Calculated properties

r²SCAN+rVV10 run on LaZrSn in I4/mmm finished: largest site-resolved magnetic moment = 0.70 Bohr magnetons, saturation magnetic polarisation J_s = 0.24 T, magnitude of the spin polarization at the Fermi level = 17 %, ferromagnetic stabilization energy relative to the lowest competing magnetic order = 61 meV per magnetic atom
r²SCAN+rVV10 run on Ba3NiRh in P-6m2 finished: largest site-resolved magnetic moment = 0.09 Bohr magnetons, saturation magnetic polarisation J_s = 0.06 T, magnitude of the spin polarization at the Fermi level = 23 %, ferromagnetic stabilization energy relative to the lowest competing magnetic order = 90 meV per magnetic atom
DFT-r2SCAN run on MnFeCo4Ge2 in Amm2 finished: largest site-resolved magnetic moment = 3.32 Bohr magnetons, saturation magnetic polarisation J_s = 1.38 T, magnitude of the spin polarization at the Fermi level = 99 %, ferromagnetic stabilization energy relative to the lowest competing magnetic order = 134 meV per magnetic atom
DFT-r2SCAN run on D88 V5Si3 (remark: the magnetic order is undecided) finished: largest site-resolved magnetic moment = 0.73 Bohr magnetons, saturation magnetic polarisation J_s = 0.21 T, magnitude of the spin polarization at the Fermi level = 3 %
DFT-r2SCAN run on Co2NiGa3 in P21/m finished: largest site-resolved magnetic moment = 0.99 Bohr magnetons, saturation magnetic polarisation J_s = 0.30 T, magnitude of the spin polarization at the Fermi level = 21 %, ferromagnetic stabilization energy relative to the lowest competing magnetic order = 24.4 meV per magnetic atom
DFT-r2SCAN run on ThCoSn in Pnma finished: largest site-resolved magnetic moment = 1.36 Bohr magnetons, saturation magnetic polarisation J_s = 0.17 T, magnitude of the spin polarization at the Fermi level = 3 %, ferromagnetic stabilization energy relative to the lowest competing magnetic order = 11 meV per magnetic atom
DFT-r2SCAN run on L21 Co2VSi finished: largest site-resolved magnetic moment = 1.20 Bohr magnetons, saturation magnetic polarisation J_s = 0.78 T, magnitude of the spin polarization at the Fermi level = 100 %, ferromagnetic stabilization energy relative to the lowest competing magnetic order = 99 meV per magnetic atom
DFT-r2SCAN run on La8Sb7 in Fm-3m finished: largest site-resolved magnetic moment = 0.05 Bohr magnetons, saturation magnetic polarisation J_s = 0.03 T, magnitude of the spin polarization at the Fermi level = 21 %, ferromagnetic stabilization energy relative to the lowest competing magnetic order = 3.2 meV per magnetic atom